Calculations on Ca2AlSbO6 in P21/c (element: Sb) with r2SCAN, harmonic yield a root-mean-square displacement of Sb along one axis at 298 K by r2SCAN of 0.049 Å.